Calculated properties

SrCdGeCl₆ (P4₂nm, #102) by r²SCAN + spin-orbit coupling -> valence spin splitting 8 meV, conduction spin splitting 59 meV
Th₂Zn₁₇ (R3̄m, #166) by r²SCAN -> mean Bader charge (Th) 1.59 e, mean Bader charge (Zn) -0.19 e
SrCuIrO₆ (C2, #5) by r²SCAN -> mean Bader charge (Sr) 1.71 e, mean Bader charge (Cu) 1.38 e, mean Bader charge (Ir) 2.41 e, mean Bader charge (O) -0.92 e
Mg₂Pt₃Ge (P6₃/mmc, #194) by r²SCAN -> nearest neighbours (Pt–Ge) 2.53 Å, nearest neighbours (Mg–Pt) 2.88 Å
C₆H₂₂Cl₄N₂Sn (P1̄, #2) by r²SCAN+rVV10 -> elastic constant (C44) 7.7 GPa, elastic constant (C55) 9.0 GPa, elastic constant (C66) 7.2 GPa, elastic constant (C14) 1.3 GPa, elastic constant (C15) -1.2 GPa, elastic constant (C16) 0.3 GPa
Sc₂CO (R3̄m, #166) by r²SCAN -> plasma frequency 0.48 eV, rms Fermi velocity 2.34 ×10⁵ m/s, resistivity times mean free path 558 ×10⁻¹⁶ Ω m², lowest plasma frequency 0.43 eV, highest plasma frequency 0.50 eV, resistivity times mean free path along best axis 523 ×10⁻¹⁶ Ω m²
PdCr₃Te₈ (R3̄m, #166) by r²SCAN+rVV10 -> resistivity times mean free path along worst axis 52.5 ×10⁻¹⁶ Ω m², spin polarisation of current 0.0 %
Ca₂WO₅ (Pnma, #62) by HSE06 -> calculated least direct gap 4.19 eV, calculated band gap with spin-orbit coupling 4.12 eV, calculated least direct gap with spin-orbit coupling 4.15 eV
Zr₂Ni₂P₃ (C2/m, #12) by r²SCAN -> electrons per atom (filled shells, Zr 4d) 3.2, band centre from the Fermi level (filled shells, Zr 4d) -3.15 eV, electrons per atom (filled shells, Ni 3d) 8.9, band centre from the Fermi level (filled shells, Ni 3d) -2.54 eV, electrons per atom (filled shells, P 3p) 3.8, band centre from the Fermi level (filled shells, P 3p) -4.52 eV
Nb4MoMn5 (P4/mmm) by r²SCAN -> resistivity times mean free path along worst axis 23.3 ×10⁻¹⁶ Ω m², spin polarisation of current -9 %
NiPt(CN)₆ (Fm3̄m, #225) by r²SCAN -> shear modulus 18.4 GPa, Young's modulus 50.2 GPa, Poisson ratio 0.37, density 2.42 g/cm³, hydrostatic bulk modulus 62.7 GPa, universal anisotropy index 8.4
Ba2AuF6 (Cmce) by r²SCAN shifted to the HSE06 gap -> refractive index at 589 nm (along a) 1.68, refractive index at 589 nm (along b) 1.69, refractive index at 589 nm (along c) 1.63
SrLaIrO6 (P-31c), 193Ir Mössbauer spectrum by r²SCAN -> isomer shift against Ir metal (Ir) 1.51 mm/s
TiPtZn (P-3m1) by r²SCAN -> states at the Fermi level per eV per atom of its element (Ti 3d) 0.56, states at the Fermi level per eV per atom of its element (Pt 5d) 0.12, states at the Fermi level per eV per atom of its element (Zn 3d) 0.007
LaPdPt (Cmcm, #63) by r²SCAN -> states at Fermi level with spin-orbit coupling 0.31 per eV per atom
ZrCu2Zn (P63/mmc) by r²SCAN (remark: metallic, and in good metals electrons carry most of the heat) -> bulk over shear modulus 2.40, longitudinal sound speed 5.18 km/s, transverse sound speed 2.68 km/s, mean sound speed 3.00 km/s, Debye temperature 362 K, minimum lattice thermal conductivity 0.96 W/(m K)
Rb₃Pb₂Br₂Cl₅ (I4/mmm, #139) by r²SCAN+rVV10 shifted to the HSE06 gap -> refractive index at long wavelengths 1.85, electronic permittivity 3.43, refractive index at 589 nm 1.94, birefringence at long wavelengths 0.017, birefringence at 589 nm 0.005, Abbe number 12
MgCo₂(PO₄)₂F₂ (P1̄, #2) by r²SCAN+U -> energy above hull 77 meV/atom, density 3.58 g/cm³
Cs₃Pb₂I₅Cl₂ (I4/mmm, #139) by r²SCAN+rVV10 -> mean Bader basin volume (Cs) 43.9 Å³, mean Bader basin volume (Pb) 25.0 Å³, mean Bader basin volume (I) 53.8 Å³, mean Bader basin volume (Cl) 41.7 Å³
Zr₃Co₂NiAl₃ (P6̄2m, #189) by r²SCAN -> nearest neighbours (Ni–Al) 2.42 Å, nearest neighbours (Co–Al) 2.66 Å, nearest neighbours (Zr–Co) 2.70 Å
Ca₆LaZn₂ (C2/m, #12) by r²SCAN -> mean Bader charge (Ca) 0.78 e, mean Bader charge (La) 0.38 e, mean Bader charge (Zn) -2.54 e
La3Rh2Ga3 (C2/m) by r²SCAN -> formation energy -0.80 eV per atom
RbPbScBr₆ (P3̄1c, #163) by r²SCAN+rVV10 -> nearest neighbours (Sc–Br) 2.66 Å, nearest neighbours (Pb–Br) 3.01 Å, nearest neighbours (Rb–Br) 3.36 Å
ordered Hf₀.₂₅Zr₀.₅Ti₀.₂₅N (P2/m, #10) by r²SCAN -> mean Bader basin volume (Hf) 10.6 Å³, mean Bader basin volume (Zr) 11.4 Å³, mean Bader basin volume (Ti) 8.5 Å³, mean Bader basin volume (N) 12.2 Å³